DFT results

AgNi6Au (space group P4/mmm); SOGGA; calculated band gap Eg 0.0 eV
double perovskite LiLa2TaO6, sheared by +3.6% between the [100] and [010] axes; r²SCAN; calculated band gap Eg 4.5 eV
ordered PbZnS1.5Te0.5 (space group Amm2), P = 2 GPa; HSE06; calculated band gap Eg 0.8 eV
PdSnBiSb (space group Pm), cell parameters taken from NiSnBiSb; HSE06; calculated band gap Eg 0.0 eV
Sn4Ge2Se3Te3 (space group P2/m), P = 2 GPa; HSE06; calculated band gap Eg 0.0 eV
ordered Rb0.5K0.5Br0.5I0.5 (space group P4/mmm), +1.6% (110) biaxial strain; GW (G0W0@LDA); calculated band gap Eg 6.3 eV
TiNi3 (space group Fm-3m); AM05+SOC; calculated band gap Eg 0.0 eV
AuGaS2 (space group I-42d); HSE06; calculated band gap Eg 1.1 eV
ThBi (space group Imma); HSEsol+SOC; calculated band gap Eg 0.0 eV
C10H8Cl2F2N2Pt (space group P-1); rVV10; calculated band gap Eg 2.2 eV
PbTi4O9 (space group C2); PBEsol; calculated band gap Eg 2.8 eV
MgZnSe2 (space group R3m); PBEsol; calculated band gap Eg 1.6 eV
Br (space group I-43m); HSE06+D3; calculated band gap Eg 2.2 eV
elpasolite Cs2KGaF6, uniaxial strain ∥ [001]: +1%; LAK; calculated band gap Eg 7.1 eV
TaTi2S2Se4 (space group Cm); r²SCAN+rVV10+SOC; calculated band gap Eg 0.0 eV
CuNbSe3 (space group C2/m); HSE06; calculated band gap Eg 0.4 eV